LAK on r²SCAN geometries run on amorphous InGaZnO4 generated with a cooling rate of 3 K/ps, O atom (bonded to 1 Ga and 3 Zn at 1.88 to 2.13 Å), defect-free, quenched sample 1 (remark: such values missed their lab check; a learned potential made the glass) finished: ¹⁷O C_Q = 2.33 MHz